When orthorhombic RuNiSi2(010) (space group #31) (16.4 Å thick layer) is calculated with GGA-PBE, the work function Φ is 4.6 eV.
We ran MACE-MPA-0 (machine-learned potential) on trigonal Mg3ZnO4(11-20) (space group #156) (4.8 Å thick layer) and found that its γ_surf is 1.3 J/m^2.
We ran r²SCAN+D3(BJ) on rhombohedral Li2AuAlAs2 (space group #160) and found that its N(E) within ~0.2 eV of EF is 0.064 states/eV per atom.
When Al replacing Zn (site 2 of 2) in trigonal HgCdZn2S4 (space group #156) (site fraction 1/8) is calculated with GGA-PBEsol, the a is 3.953 Å, the lattice constant c is 13.18 Å, the average nearest-neighbor distance at the 4-coordinate dopant site is 2.325 Å and the atomic volume change ΔΩ/Ω0 is 1.372 %.
We ran GGA-PBEsol on a neutral vacancy on the Mn sublattice in orthorhombic MnNiF4 (space group #65) (24 atoms/cell) (remark: not the ground state) and found that its net μ_spin per cell is 21 μB and its largest local magnetic moment (spin contribution) is 4.510 μB.
When a slab cut parallel to the (100) plane of MnFeB2 (with a thickness of about 7 Å, orientation given in the ordered crystal's own axes) is calculated with GGA-PBEsol, the work function Φ is 4.8 eV.
When monoclinic W3MoSe4S4 (space group #6) is calculated with PET-OMat-S+D3(BJ) (machine-learned potential), the E_form is -0.8 eV per atom.
We ran rev-vdW-DF2 on an atomically thin sheet of orthorhombic SnO (space group #31) (2 ML) (remark: doubtful) and found that its harmonic mean of the directional hole effective masses is 3.284 m₀.
We ran GGA-PBEsol on orthorhombic InGaAlP3(010) (space group #44) (9.9 Å thick layer) and found that its ionization potential is 5.3 eV.
We ran GGA-PBE on monoclinic Bi2Sb2Se3Te3(010) (space group #8) (6.3 Å thick layer) and found that its γ_surf is 0.3 J/m^2.
We ran r²SCAN on NiAs-type CrTe(11-20) (space group #194) (8.1 Å thick layer) (remark: doubtful: it includes the strain energy of another functional's geometry) and found that its γ_surf is 0.4 J/m^2.
When cubic WGe(001) (space group #198) (12.5 Å thick layer) is calculated with r²SCAN, the γ_surf is 1.8 J/m^2.
We ran GGA-PBE on the (100) surface of Pt2Si (space group I4/mmm) (9.9 Å film) (remark: doubtful) and found that its N(E) within ~0.2 eV of EF is 0.443 states/eV per atom.
When orthorhombic SnGeO4(010) (space group #65) (6.6 Å thick layer) is calculated with HSE06@PBE, the computed Eg^dir is 2.920 eV.
We ran GGA-PBE on Mo replacing Ti (site 1 of 3) in monoclinic ZrTiN2 (space group #6) (site fraction 1/6) and found that its substitution energy E_sub is 2.8 eV.
We ran GGA-PBE on monoclinic YAl3N4 (space group #12) and found that its E_form is -1.1 eV per atom.